First-principles data

Within SevenNet-0 (machine-learned potential), Bi2TaNbO8 (Pm) (remark: doubtful: the cell and its end members may not have kept one structure) is found to have a BiTaO4–BiNbO4 mixing energy (Pmn21 endmembers as reference) of -1.101 meV/atom.